Calculated properties

rev-vdW-DF2 predicts that the reaction HfCp(NH)Cl2* → HfCpCl2* + NH* on Hf/N-terminated HfN(100) has a Hf–N distance in the transition state, breaking bond of 2.94 Å, an absolute value of the transition-state imaginary frequency, frozen slab of 75 cm⁻¹, a net Bader charge of the adsorbate at the transition state of -1.41 e and a ZPE correction to the forward barrier of -0.03 eV.